According to RPBE, the hop of a single Hf impurity into an adjacent Ru vacancy in Ru in P63/mmc, No. 194 (jump vector (0.33, 0.67, 0.5) in fractional coordinates, jump length 2.64 Å) (remark: not checked against measurements) has a saddle-point energy relative to the initial state of 0.57 eV.